Within r2SCAN+D3, C14 Cr2Ti is found to have an isotropic shear modulus of 76.2 GPa, an isotropic Young's modulus of 205 GPa, an isotropic Poisson's ratio of 0.343, an elastic constant C11 of 344 GPa, an elastic constant C12 of 154 GPa and an elastic constant C13 of 162 GPa.
Within vdW-DF-cx, hcp Cd (space group P63/mmc) is found to have an isotropic shear modulus of 24.9 GPa, an isotropic Young's modulus of 65.0 GPa, an isotropic Poisson's ratio of 0.305, an elastic constant C11 of 127 GPa, an elastic constant C12 of 50.7 GPa and an elastic constant C13 of 35.9 GPa. As measured, it has a shear modulus of 24.5 GPa (hcp (Mg type)), a Young's modulus of 55.2 GPa (hexagonal), a Poisson's ratio of 0.3 (isotropic), a C11 of 114.5 GPa (hcp, single crystal, 300 K, adiabatic), a C12 of 39.72 GPa (single crystal, 300 K) and a C13 of 40.53 GPa (single crystal, 300 K).